Simulation summary

| Formula | Space group | Method | Bulk modulus [GPa] |
|---|---|---|---|
| Mg4VO5 | R-3m | DFT-r2SCAN | 171 |